First-principles data

C6H14ClNO5 (space group P21)
functional: r²SCAN+rVV10
mean Bader basin volume (C): 6.1 Å³
mean Bader basin volume (H): 4.2 Å³
mean Bader basin volume (O): 15.8 Å³
mean Bader basin volume (N): 12.2 Å³
mean Bader basin volume (Cl): 33.9 Å³

Y2Rh2Sn3 (space group No. 12)
functional: r²SCAN
interband ε2 (3 eV): 11
interband ε2 (5 eV): 11

Ta5Mo4Cr (space group No. 123)
functional: r²SCAN
colour CIELAB (L*): 76
colour CIELAB (a*): 3
colour CIELAB (b*): -1
colour CIELAB (C*): 3

LaAu2InAl (space group No. 129)
functional: r²SCAN
interband ε2 (0.5 eV): 56
interband ε2 (0.75 eV): 27
interband ε2 (1 eV): 22
interband ε2 (1.25 eV): 22
interband ε2 (1.5 eV): 21
interband ε2 (2 eV): 15

YTaO2(TeO3)2 (space group No. 64)
functional: r²SCAN
bulk over shear modulus: 1.66
longitudinal sound speed: 4.72 km/s
transverse sound speed: 2.73 km/s
mean sound speed: 3.03 km/s
Debye temperature: 375 K
minimum lattice thermal conductivity: 0.98 W/(m K)

BaSb(PO4)2 (space group No. 147)
functional: r²SCAN
energy of formation: -2.37 eV per atom

Ca2(AsO4)Cl (space group No. 57)
functional: r²SCAN
hole mass (along b): 0.71 m_e
hole mass (along c): 33 m_e

BaGe (space group I41/amd)
functional: r²SCAN
mean interband ε2 from 800 to 2500 nm: 10